Computed values

Task: estimate the DFT (r2SCAN) result for orthorhombic Ga2Ir2Y3 (space group Pbcm).
Answer: electrons per atom (filled shells, Y 4d) 1.9, band centre from the Fermi level (filled shells, Y 4d) -2.43 eV, electrons per atom (filled shells, Ir 5d) 8.1, band centre from the Fermi level (filled shells, Ir 5d) -2.74 eV, electrons per atom (filled shells, Ga 4s) 1.2 and band centre from the Fermi level (filled shells, Ga 4s) -6.86 eV

Q: What does r2SCAN+U give for monoclinic Ca2MnB2O6 (space group C2/m)?
A: The electrons per atom (filled shells, Mn 3d) is 5.2, the band centre from the valence band top (filled shells, Mn 3d) is -2.26 eV, the electrons per atom (filled shells, B 2p) is 1.1, the band centre from the valence band top (filled shells, B 2p) is -5.77 eV, the electrons per atom (filled shells, O 2p) is 5.1 and the band centre from the valence band top (filled shells, O 2p) is -4.02 eV.